Computed values

Task: estimate the r²SCAN+D4 result for Ge5Sb2Te5 (space group Pm).
Answer: net magnetization 0.00 μB per atom

Q: What does G0W0 with spin-orbit coupling give for elpasolite cesium sodium lanthanum chloride?
A: The calculated energy gap is 8.24 eV.